Simulation summary

Within scalar-relativistic MP2, a neutral Pd atom interacting with a neutral Cd atom in vacuum (spin-polarized (unrestricted), lowest state found) (remark: unlike r2SCAN's) is found to have a net number of unpaired spins (1.2 Å apart) of 0.00.
a neutral V atom interacting with a neutral Tl atom in vacuum (spin-polarized (unrestricted), lowest state found) was studied in scalar-relativistic r2SCAN, where its net number of unpaired spins (0.7 Å apart) equals 2, its net number of unpaired spins (0.8 Å apart) equals 2, its net number of unpaired spins (0.9 Å apart) equals 2, its net number of unpaired spins (1 Å apart) equals 2, its net number of unpaired spins (1.1 Å apart) equals 4 and its net number of unpaired spins (1.2 Å apart) equals 4.
Within scalar-relativistic LDA, a neutral H atom interacting with a neutral Rb atom in vacuum (spin-polarized (unrestricted), lowest state found) (remark: unlike r2SCAN's) is found to have a net number of unpaired spins (0.7 Å apart) of 0.00.
a neutral Ca atom interacting with a neutral Zr atom in vacuum (spin-polarized (unrestricted), lowest state found) was studied in scalar-relativistic Hartree-Fock (remark: unlike r2SCAN's), where its net number of unpaired spins (0.25 Å apart) equals 4.
Within scalar-relativistic r2SCAN, a neutral Kr atom interacting with a neutral Hf atom in vacuum (spin-polarized (unrestricted), lowest state found) is found to have a net number of unpaired spins (0.8 Å apart) of 0.00, a net number of unpaired spins (0.9 Å apart) of 0.00, a net number of unpaired spins (1 Å apart) of 0.00, a net number of unpaired spins (1.1 Å apart) of 2, a net number of unpaired spins (2.6 Å apart) of 2 and a net number of unpaired spins (2.8 Å apart) of 2.
an isolated pair of neutral P and Ir atoms (lowest electronic state found, spin-unrestricted) was studied in scalar-relativistic r2SCAN, where its net number of unpaired spins (0.6 Å apart) equals 2, its net number of unpaired spins (0.7 Å apart) equals 2, its net number of unpaired spins (0.8 Å apart) equals 2, its net number of unpaired spins (0.9 Å apart) equals 2, its net number of unpaired spins (1 Å apart) equals 2 and its net number of unpaired spins (1.1 Å apart) equals 2.
a neutral Br atom interacting with a neutral Os atom in vacuum (spin-polarized (unrestricted), lowest state found) was studied in scalar-relativistic CCSD(T) (remark: unlike r2SCAN's), where its net number of unpaired spins (1.5 Å apart) equals 1.
Within scalar-relativistic LDA, a neutral Ca atom interacting with a neutral Sr atom in vacuum (spin-polarized (unrestricted), lowest state found) (remark: unlike r2SCAN's) is found to have a net number of unpaired spins (0.9 Å apart) of 2, a net number of unpaired spins (1.2 Å apart) of 2 and a net number of unpaired spins (3 Å apart) of 2.
Within scalar-relativistic MP2, a neutral Na atom interacting with a neutral P atom in vacuum (spin-polarized (unrestricted), lowest state found) (remark: unlike r2SCAN's) is found to have a net number of unpaired spins (0.15 Å apart) of 0.00 and a net number of unpaired spins (1.6 Å apart) of 0.00.
Within scalar-relativistic Hartree-Fock, an isolated pair of neutral Na and Cr atoms (lowest electronic state found, spin-unrestricted) (remark: unlike r2SCAN's) is found to have a net number of unpaired spins (0.4 Å apart) of 3, a net number of unpaired spins (0.45 Å apart) of 3, a net number of unpaired spins (0.8 Å apart) of 3, a net number of unpaired spins (0.9 Å apart) of 5, a net number of unpaired spins (1 Å apart) of 5 and a net number of unpaired spins (1.1 Å apart) of 5.
a neutral Ca atom interacting with a neutral Cd atom in vacuum (spin-polarized (unrestricted), lowest state found) was studied in scalar-relativistic LDA (remark: unlike r2SCAN's), where its net number of unpaired spins (0.5 Å apart) equals 2 and its net number of unpaired spins (2.4 Å apart) equals 0.00.
a neutral Cr atom interacting with a neutral Xe atom in vacuum (spin-polarized (unrestricted), lowest state found) was studied in scalar-relativistic MP2 (remark: less sure, as one determinant describes the pair poorly; unlike r2SCAN's), where its net number of unpaired spins (1.8 Å apart) equals 6.
Within scalar-relativistic PBE0, a neutral In atom interacting with a neutral La atom in vacuum (spin-polarized (unrestricted), lowest state found) (remark: unlike r2SCAN's) is found to have a net number of unpaired spins (0.6 Å apart) of 4.
Within scalar-relativistic r2SCAN, a homonuclear pair of neutral argon atoms in isolation (spin-polarized (unrestricted), lowest state found) is found to have a net number of unpaired spins (0.15 Å apart) of 2, a net number of unpaired spins (0.2 Å apart) of 4, a net number of unpaired spins (0.25 Å apart) of 4, a net number of unpaired spins (0.3 Å apart) of 2, a net number of unpaired spins (0.35 Å apart) of 2 and a net number of unpaired spins (0.4 Å apart) of 2.
Within scalar-relativistic r2SCAN, a neutral Tl atom interacting with a neutral Pb atom in vacuum (spin-polarized (unrestricted), lowest state found) is found to have a net number of unpaired spins (0.45 Å apart) of 1, a net number of unpaired spins (0.5 Å apart) of 1, a net number of unpaired spins (0.6 Å apart) of 3, a net number of unpaired spins (0.7 Å apart) of 1, a net number of unpaired spins (0.8 Å apart) of 1 and a net number of unpaired spins (0.9 Å apart) of 1.
Within scalar-relativistic r2SCAN, a neutral K atom interacting with a neutral Zr atom in vacuum (spin-polarized (unrestricted), lowest state found) is found to have a net number of unpaired spins (2.2 Å apart) of 3, a net number of unpaired spins (2.4 Å apart) of 3, a net number of unpaired spins (2.6 Å apart) of 3 and a net number of unpaired spins (2.8 Å apart) of 3.
Within scalar-relativistic PBE0, an isolated pair of neutral Cr and Ta atoms (lowest electronic state found, spin-unrestricted) (remark: unlike r2SCAN's) is found to have a net number of unpaired spins (0.4 Å apart) of 1.
a neutral K atom interacting with a neutral Pb atom in vacuum (spin-polarized (unrestricted), lowest state found) was studied in scalar-relativistic r2SCAN, where its net number of unpaired spins (1.3 Å apart) equals 1, its net number of unpaired spins (1.4 Å apart) equals 1, its net number of unpaired spins (1.5 Å apart) equals 1, its net number of unpaired spins (1.6 Å apart) equals 1, its net number of unpaired spins (1.8 Å apart) equals 1 and its net number of unpaired spins (2 Å apart) equals 1.
Within scalar-relativistic ωB97M-V, a neutral Ne atom interacting with a neutral Ga atom in vacuum (spin-polarized (unrestricted), lowest state found) (remark: unlike r2SCAN's) is found to have a net number of unpaired spins (0.25 Å apart) of 1.
a neutral Mg atom interacting with a neutral Cu atom in vacuum (spin-polarized (unrestricted), lowest state found) was studied in scalar-relativistic r2SCAN, where its net number of unpaired spins (2 Å apart) equals 1 and its net number of unpaired spins (2.2 Å apart) equals 1.
Within scalar-relativistic ωB97M-V, a neutral Ca atom interacting with a neutral Cs atom in vacuum (spin-polarized (unrestricted), lowest state found) (remark: unlike r2SCAN's) is found to have a net number of unpaired spins (0.3 Å apart) of 3, a net number of unpaired spins (1 Å apart) of 1 and a net number of unpaired spins (1.4 Å apart) of 1.
a neutral Na atom interacting with a neutral Rb atom in vacuum (spin-polarized (unrestricted), lowest state found) was studied in scalar-relativistic r2SCAN (remark: spin-contaminated, so the true ground state's may differ), where its net number of unpaired spins (0.3 Å apart) equals 0.00, its net number of unpaired spins (0.35 Å apart) equals 0.00, its net number of unpaired spins (0.4 Å apart) equals 0.00, its net number of unpaired spins (0.45 Å apart) equals 0.00, its net number of unpaired spins (0.5 Å apart) equals 0.00 and its net number of unpaired spins (0.6 Å apart) equals 0.00.
a neutral Be atom interacting with a neutral Os atom in vacuum (spin-polarized (unrestricted), lowest state found) was studied in scalar-relativistic ωB97M-V (remark: unlike r2SCAN's), where its net number of unpaired spins (1 Å apart) equals 0.00.
a neutral Cr atom interacting with a neutral In atom in vacuum (spin-polarized (unrestricted), lowest state found) was studied in scalar-relativistic r2SCAN (remark: spin-contaminated, so the true ground state's may differ), where its net number of unpaired spins (0.25 Å apart) equals 1, its net number of unpaired spins (1.3 Å apart) equals 3, its net number of unpaired spins (1.4 Å apart) equals 3, its net number of unpaired spins (1.5 Å apart) equals 3, its net number of unpaired spins (1.6 Å apart) equals 5 and its net number of unpaired spins (1.8 Å apart) equals 5.